Calculated properties

anti-Ruddlesden–Popper Ca4As2O in I4/mmm, #139 by the RPA on formation and cohesion (on PBEsol's orbitals) → atomisation energy per atom within the random phase approximation (RPA) 3.87 eV/atom
ordered NaFeSe1.5S0.5 in C2, #5 by r2SCAN+rVV10 → site magnetic moment (max.) 3.41 μB, saturation magnetic polarisation J_s 0.00 T, E(lowest non-FM order) − E(FM) -470 meV per magnetic atom
Mn4Co2Ga2B in I4/mmm, #139 by r²SCAN → ΔE_f -0.20 eV/atom
Ni6B in Ccce by r²SCAN → average volume per atom 9.8 Å^3/atom
Pr2Lu3Au4 in P63/mcm by r²SCAN (remark: 4f moments left out) → net magnetic moment μ 0.00 μB/atom
GaSnPN4 in I-4, #82 by HSE → computed VBM–CBM gap 3.20 eV
Li2Ga2PbSn in P6_3mc, #186 by GGA-PBE → ΔE_f -0.18 eV/atom
YNiCu4 in P-6m2, #187 by r²SCAN → net magnetic moment μ 0.00 μB/atom
Pb3SI3Br in P21/m by GGA-PBE → computed smallest direct band-gap energy E_g,dir 2.07 eV
WCoB in P-62m, #189 by r²SCAN → ΔE_f -0.28 eV/atom
Au2In2Ga in P6_3/mmc, #194 by r²SCAN → net magnetic moment μ 0.00 μB/atom
Ca4Sb2O in P2_1/m, #11 by r2SCAN+rVV10 → crystallographic density D_x 3.57 g/cc, energy relative to competing phases 137 meV atom⁻¹, atomisation energy per atom 4.22 eV/atom
K3GaAs2 in Ibam, #72 by HSEsol → average volume per atom 30.9 Å^3/atom
Lu2CoRuO6 in P2_1/m, #11 by r2SCAN+U → average volume per atom 11.2 Å^3/atom
ordered Hg0.5Cd0.5B2O4 in P-4, #81 by HSE → computed smallest direct band-gap energy E_g,dir 4.86 eV
layered LiRhO2 by r2SCAN+rVV10 → average volume per atom 9.3 Å^3/atom
Na6BiAs in P-6m2, #187 by HSE → computed VBM–CBM gap 0.27 eV
BaCuSi2O6 (Han purple) in I4/m, #87 by r²SCAN → ΔE_f -2.69 eV/atom
LiMn2CrO6 in R3, #146 by r2SCAN+U → site magnetic moment (max.) 2.73 μB, saturation magnetic polarisation J_s 1.13 T, E(lowest non-FM order) − E(FM) 3.2 meV per magnetic atom
BaMgSn in P4/nmm, #129 by r²SCAN → elastic shear modulus 22 GPa, E 55 GPa
LiLu2NbO6 in P21 by HSE → ΔE_f -3.18 eV/atom
CsKCrI4 in P4_2/mmc, #131 by r²SCAN → average volume per atom 48.4 Å^3/atom
MgS (magnesium sulfide) in Pm-3n, #223 by r2SCANh → ΔE_f -1.58 eV/atom [experimental value: MgS (Fm-3m): formation enthalpy = -346 kJ/mol, or -1.793 eV/atom (298.15 K)]
SrIr3Sn4 in P4/mmm, #123 by r²SCAN → crystallographic density D_x 10.74 g/cc, atomisation energy per atom 4.90 eV/atom, total density of states (TDOS) at E_F 0.55 per eV per atom
RbCrMo2O8 in P-3, #147 by r²SCAN (remark: the magnetic order is undecided) → site magnetic moment (max.) 2.33 μB, saturation magnetic polarisation J_s 0.00 T, E(lowest non-FM order) − E(FM) 0.0 meV per magnetic atom
Rb2CoFeO4 in C2 by r2SCAN+U → site magnetic moment (max.) 3.65 μB, saturation magnetic polarisation J_s 0.00 T, E(lowest non-FM order) − E(FM) -326 meV per magnetic atom
Ni3Be4 in R-3 by r²SCAN → average volume per atom 8.6 Å^3/atom
YCu2BS4 in I-42m, #121 by HSE → computed VBM–CBM gap 0.87 eV
half-Heusler TaRuSb by GGA-PBE → ΔE_f -0.35 eV/atom
L12-ordered Mn3Ir by r²SCAN → average volume per atom 13.9 Å^3/atom
Mn3FeB4 in Imm2, #44 by GGA-PBE → ΔE_f -0.46 eV/atom
RbSiF5 in Pnma by PBE0 → ΔE_f -3.28 eV/atom